## freestanding (111)-oriented monoclinic HfO2 (P21/c) thin film with a thickness of 5 cation layers, double-sided NH3 adsorption, 1 per side per 49 Å² cell
r²SCAN+rVV10 results
remark: not checked against measurements
diagonal component of the surface stress tensor along the 7.26 Å cell edge (tension positive): 4.60 N/m
in-plane surface stress normal to the 7.26 Å lattice vector (positive = tensile): 1.75 N/m
absolute in-plane shear surface stress parallel to the 7.26 Å cell edge: 1.17 N/m